Simulation summary

Task: estimate the r2SCAN result for TaRh4In3 (P4/mmm).
Answer: electrons per atom (filled shells, Ta 5d) 3.7, band centre from the Fermi level (filled shells, Ta 5d) -3.23 eV, electrons per atom (filled shells, Rh 4d) 8.4, band centre from the Fermi level (filled shells, Rh 4d) -2.74 eV, electrons per atom (filled shells, In 5s) 1.0 and band centre from the Fermi level (filled shells, In 5s) -6.95 eV

Q: What does r2SCAN give for tetragonal AlFe3 (P4/mmm)?
A: The electrons per atom (filled shells, Fe 3d) is 6.8, the band centre from the Fermi level (filled shells, Fe 3d) is -2.59 eV, the electrons per atom (filled shells, Al 3p) is 2.6 and the band centre from the Fermi level (filled shells, Al 3p) is -3.93 eV.

Task: estimate the r2SCAN result for cubic Pb3Th (Pm-3m).
Answer: electrons per atom (filled shells, Pb 6p) 2.4 and band centre from the Fermi level (filled shells, Pb 6p) -2.62 eV

Task: estimate the r2SCAN result for hexagonal La2O9Ti3 (P63/m).
Answer: electrons per atom (filled shells, O 2p) 4.8 and band centre from the valence band top (filled shells, O 2p) -1.78 eV

Q: What does r2SCAN give for LaFe5P3 (Cmcm)?
A: The electrons per atom (filled shells, P 3p) is 3.9 and the band centre from the Fermi level (filled shells, P 3p) is -4.78 eV.

Task: estimate the r2SCAN result for tetragonal Mg4Pd5Y (P4/mmm).
Answer: electrons per atom (filled shells, Y 4d) 2.1, band centre from the Fermi level (filled shells, Y 4d) -2.40 eV, electrons per atom (filled shells, Pd 4d) 9.6 and band centre from the Fermi level (filled shells, Pd 4d) -3.16 eV

Q: What does r2SCAN give for orthorhombic Be2CsH2P (Cmcm)?
A: The electrons per atom (filled shells, Cs 5p) is 5.9, the band centre from the valence band top (filled shells, Cs 5p) is -8.57 eV, the electrons per atom (filled shells, P 3p) is 4.0, the band centre from the valence band top (filled shells, P 3p) is -1.30 eV, the electrons per atom (filled shells, H 1s) is 1.1 and the band centre from the valence band top (filled shells, H 1s) is -4.49 eV.

Q: What does r2SCAN+rVV10 give for monoclinic I7In4Y (C2/m)?
A: The electrons per atom (filled shells, Y 4d) is 1.8, the electrons per atom (filled shells, In 5s) is 1.9, the band centre from the valence band top (filled shells, In 5s) is -3.06 eV, the electrons per atom (filled shells, In 5p) is 1.0, the electrons per atom (filled shells, I 5p) is 5.3 and the band centre from the valence band top (filled shells, I 5p) is -2.18 eV.

Q: What does r2SCAN+rVV10 give for monoclinic CH6N2OS (P21/c)?
A: The electrons per atom (filled shells, C 2p) is 1.9, the band centre from the valence band top (filled shells, C 2p) is -5.79 eV, the electrons per atom (filled shells, H 1s) is 0.4, the band centre from the valence band top (filled shells, H 1s) is -7.64 eV, the electrons per atom (filled shells, O 2p) is 5.0 and the band centre from the valence band top (filled shells, O 2p) is -4.35 eV.

Task: estimate the r2SCAN+rVV10 result for monoclinic Cl5KNOOs (P21/m).
Answer: electrons per atom (filled shells, K 3p) 6.0, band centre from the valence band top (filled shells, K 3p) -11.83 eV, electrons per atom (filled shells, Os 5d) 5.7, band centre from the valence band top (filled shells, Os 5d) -3.36 eV, electrons per atom (filled shells, O 2p) 3.9 and band centre from the valence band top (filled shells, O 2p) -6.68 eV

Q: What does r2SCAN give for Li2GeF6 (P42/mnm)?
A: The electrons per atom (filled shells, Ge 4s) is 0.5, the band centre from the valence band top (filled shells, Ge 4s) is -6.61 eV, the electrons per atom (filled shells, Ge 4p) is 0.7, the band centre from the valence band top (filled shells, Ge 4p) is -3.89 eV, the electrons per atom (filled shells, F 2p) is 5.6 and the band centre from the valence band top (filled shells, F 2p) is -1.76 eV.

Q: What does r2SCAN+U+rVV10 give for monoclinic Cl8MnPb2Sr (P2/m)?
A: The electrons per atom (filled shells, Pb 6s) is 2.0, the band centre from the valence band top (filled shells, Pb 6s) is -6.07 eV, the electrons per atom (filled shells, Pb 6p) is 1.2, the electrons per atom (filled shells, Mn 3d) is 5.2, the band centre from the valence band top (filled shells, Mn 3d) is -2.78 eV and the electrons per atom (filled shells, Cl 3p) is 5.6.

Q: What does r2SCAN give for Sr3Pd7Ag2 (R-3m)?
A: The electrons per atom (filled shells, Pd 4d) is 9.5, the band centre from the Fermi level (filled shells, Pd 4d) is -2.44 eV, the electrons per atom (filled shells, Ag 4d) is 9.9 and the band centre from the Fermi level (filled shells, Ag 4d) is -4.78 eV.

Q: What does r2SCAN+rVV10 give for triclinic C8H36N4O16P4 (P-1)?
A: The electrons per atom (filled shells, O 2p) is 5.0, the band centre from the valence band top (filled shells, O 2p) is -2.55 eV, the electrons per atom (filled shells, N 2p) is 3.8 and the band centre from the valence band top (filled shells, N 2p) is -6.43 eV.

Q: What does r2SCAN give for YRh2Ge (P63/mmc)?
A: The electrons per atom (filled shells, Ge 4p) is 2.8 and the band centre from the Fermi level (filled shells, Ge 4p) is -3.96 eV.

Q: What does r2SCAN+U give for tetragonal Br5Cs2SU (I4mm)?
A: The electrons per atom (filled shells, Cs 5p) is 6.0, the band centre from the valence band top (filled shells, Cs 5p) is -7.01 eV, the electrons per atom (filled shells, U 6d) is 2.6, the electrons per atom (filled shells, U 5f) is 2.7, the band centre from the valence band top (filled shells, U 5f) is -0.69 eV and the electrons per atom (filled shells, S 3p) is 4.4.